DFT results

r2SCAN+rVV10 run on α-Bi2O3 finished: volumetric mass density = 9.52 g/cm³, decomposition energy (negative if stable) = -50 meV/atom, crystal binding energy relative to isolated atoms = 4.07 eV per atom; vs experiment: density 9 g/cm³ (bismite), cohesive energy 1735.6 kJ/mol (298.15 K, enthalpy of atomisation at 298 K)
r2SCAN run on NdNiAl4Ge2 [R-3m] finished: volumetric mass density = 4.97 g/cm³, decomposition energy (negative if stable) = -34 meV/atom, density of states at the Fermi energy = 0.17 per eV per atom
r2SCAN run on tetragonal Sm2LuSi6N11 [P4bm] finished: volumetric mass density = 5.56 g/cm³
r2SCAN run on TiTc2Te [Fm-3m] finished: volumetric mass density = 9.92 g/cm³, crystal binding energy relative to isolated atoms = 5.13 eV per atom, density of states at the Fermi energy = 0.083 per eV per atom
r2SCAN run on rhombohedral ordered Ga0.5Al0.5F3 [R-3] finished: volumetric mass density = 3.94 g/cm³, decomposition energy (negative if stable) = 4 meV/atom, crystal binding energy relative to isolated atoms = 4.84 eV per atom
r2SCAN+rVV10 run on orthorhombic LaTe2S [Cmcm] finished: volumetric mass density = 5.57 g/cm³, decomposition energy (negative if stable) = 177 meV/atom, crystal binding energy relative to isolated atoms = 4.40 eV per atom, density of states at the Fermi energy = 0.50 per eV per atom
r2SCAN run on infinite-layer LaPdO2 finished: volumetric mass density = 8.03 g/cm³, decomposition energy (negative if stable) = 344 meV/atom, crystal binding energy relative to isolated atoms = 5.59 eV per atom, density of states at the Fermi energy = 0.27 per eV per atom
r2SCAN run on trigonal CaAl2Ge2 [P-3m1] finished: volumetric mass density = 3.69 g/cm³, decomposition energy (negative if stable) = -118 meV/atom, crystal binding energy relative to isolated atoms = 3.89 eV per atom, density of states at the Fermi energy = 0.05 per eV per atom